| formula | symmetry | system | functional | remark | surface energy [J/m²] |
|---|---|---|---|---|---|
| rhombohedral SrAg$_2$Zn | R$\bar{3}$m | (11$\bar{2}$0)-oriented surface, 9.1 Å film | PET-OMat-S (machine-learned potential) | - | 0.63 |
| tetragonal LaY$_2$Sc$_2$ | P4/mbm | (101)-oriented surface, 11.5 Å film | PBEsol | - | 1.12 |
| Zr6PdIn | I4/mmm | (100) surface, 8.8 Å film | r2SCAN | - | 1.57 |
| SrScP | P4/nmm | (100) surface, 16.6 Å film | HSE03 | doubtful: it includes the strain energy of another functional's geometry | 0.78 |